Within GW (G₀W₀@HSE06), As₄B₂GaIn (P1) ((001) biaxial strain, ε_∥ = +1.5%, ε_⊥ = 0) is found to have a calculated direct band gap of 0.706 eV.

Within DFT-r2SCAN, B₂Ga₅InP₈ (R3m) (keeping the InGa₅B₂As₈ lattice) is found to have a calculated direct band gap of 0.209 eV.